We ran HSE06 on r2SCAN geometries on the nearest metal to an H on metal at an O vacancy holding one H (charge +1) in amorphous In-Ga-Zn oxide (In:Ga:Zn = 2:1:1) (remark: such values missed their lab check, which had only other elements; a learned potential made the glass; some sites include a lasting rearrangement of the glass) and found that its ¹¹⁵In C_Q magnitude (mean of 7 In sites) is 261 MHz, its smallest absolute ¹¹⁵In quadrupole coupling constant C_Q among 7 sites where the atom is In is 144 MHz, its ¹¹⁵In C_Q magnitude (max. of 7 In sites) is 425 MHz and its 1σ width of the distribution of indium-115 quadrupolar coupling (C_Q) magnitudes over 7 In sites is 112 MHz.
When the metal atom (of those within 4 Å) whose 1s level changes most at interstitial H (charge +1) in amorphous In-Ga-Zn oxide (In:Ga:Zn = 1:1:4) is calculated with HSE06 on r2SCAN geometries (remark: such values missed their lab check, which had only other elements; a learned potential made the glass; most sites include a lasting rearrangement of the glass), the ¹¹⁵In C_Q magnitude (mean of 4 In sites) is 287 MHz, the smallest absolute ¹¹⁵In quadrupole coupling constant C_Q among 4 sites where the atom is In is 228 MHz, the ¹¹⁵In C_Q magnitude (max. of 4 In sites) is 379 MHz and the 1σ width of the distribution of indium-115 quadrupolar coupling (C_Q) magnitudes over 4 In sites is 67 MHz.